First-principles data

transition-state theory on optB88-vdW//r²SCAN+rVV10 predicts that the reaction [C4H10Si]* + Ru(tmm)(CO)3 → [C4H10Si]Ru(tmm)(CO)2* + CO (Ru(tmm)(CO)3 = tricarbonyl(trimethylenemethane)ruthenium) at a full inhibitor layer of butylsilane (bound by SiH3(nBu) → SiC4H10* + H2; 6.3 per nm²) on bare (0001) face of ruthenium (1.57 nm² supercell, gas pressure 10 Pa) (remark: not checked against measurements; from a constrained structure, not a true saddle; the final products' energy is unknown; the reference layer relaxed to a lower form; with estimated vibrations) has a log10 of the net rate per site in s⁻¹ at 150 °C, for this reaction in the absence of competing ones of -105.7, a log10 of the net rate per site in s⁻¹ at 250 °C, for this reaction in the absence of competing ones of -85.7 and a log10 of the net rate per site in s⁻¹ at 350 °C, for this reaction in the absence of competing ones of -72.1. transition-state theory on r²SCAN+rVV10 gives the reaction MoCl5 → MoCl4* + Cl* at a full inhibitor layer of imidazole (bound by imidazole → C3H3N2* + ½ H2; 6.1 per nm²) on bare (110) face of tungsten (1.48 nm² supercell, gas pressure 10 Pa) (remark: not checked against measurements; each molecule is taken to wait as the bound ion; other bonds change too; the adsorbed precursor is ionized, so this holds only at about one per cell; the inhibitors move aside, over an unknown barrier; the product can fall back, so it assumes a further step that takes 1 s; with estimated vibrations) a log10 of the net rate per site in s⁻¹ at 250 °C, for this reaction in the absence of competing ones of -7.1, a log10 of the net rate per site in s⁻¹ at 400 °C, for this reaction in the absence of competing ones of -5.7 and a log10 of the net rate per site in s⁻¹ at 550 °C, for this reaction in the absence of competing ones of -4.8.